Crystal & Symmetry & System & Functional & Result \\
\hline
triclinic ZnInGaTe2Se2 & P1 & - & r2SCAN+rVV10 & square root of the per-axis mean-square displacement (MSD) of Zn at 298 K 0.123 Å; square root of the per-axis mean-square displacement (MSD) of In at 298 K 0.115 Å; square root of the per-axis mean-square displacement (MSD) of Ga at 298 K 0.117 Å; square root of the per-axis mean-square displacement (MSD) of Te at 298 K 0.112 Å; square root of the per-axis mean-square displacement (MSD) of Se at 298 K 0.112 Å \\
K2EuCuCl6 & P-1 & - & r2SCAN+U+rVV10 & transport spin polarisation 100 % \\
monoclinic perovskite BiMnO3 & C2/c & - & r2SCAN0 & E_form -1.59 eV/atom \\
trigonal RbLiBiF6 & P-31c & - & r2SCAN & calculated bandgap 0.56 eV \\
hexagonal La5AgSn3 & P63/mcm & - & r2SCAN & Curie temperature 244 K; mean-field critical temperature 479 K; Weiss temperature 479 K; width of the magnon spectrum 530 meV \\
MgMnNi2C & P4/mmm & - & r2SCAN+SOC & μ_orb of Mn (spins ∥ c) 0.011 μ_B; μ_orb of Mn (spins ∥ a) 0.014 μ_B \\
orthorhombic Ir2HfSi & Cmcm & Mössbauer signal from 193Ir nuclei & r2SCAN & quadrupolar splitting for Ir 2.73 mm/s; EFG tensor eigenvalue Vzz for Ir 16.1 ×10²¹ V/m²; (Vxx − Vyy)/Vzz at the Ir site 0.81 \\
tetragonal Sr2RhTaO6 & I4/m & Rh on the Sr site (RhSr) & r2SCAN with HSE06 band edges & charge-state transition level (0/1-) under the CBM 0.86 eV; charge-state transition level (1-/2-) under the CBM 0.25 eV \\
alpha-Bi2Mo3O12 & - & Nb incorporated on the Mo sublattice (NbMo), site 4e at 0.42 0.65 0.11, in the growth that favours it most & r2SCAN with HSE06 band edges & formation energy (EF = Eg/2) 0.74 eV \\
monoclinic CaAuSi2 & P21/m & - & r2SCAN & magnitude of the Au quadrupole coupling constant 311 MHz; highest nuclear quadrupole resonance frequency of gold 177 MHz \\
tetragonal CaCo4Zn8 & I4/mmm & - & r2SCAN+SOC & MAE per unit volume 0.040 MJ/m³; magnetocrystalline anisotropy (MCA) 0.011 meV per magnetic atom; anisotropy field 0.29 T; magnetic hardness parameter √(K/(μ₀M_s²)) 0.65; BH_max limit 24 kJ/m³ \\
triclinic C32H36Br2N4 & P-1 & - & r2SCAN+rVV10 shifted to the HSE06 gap & refractive index at 589 nm 1.85 \\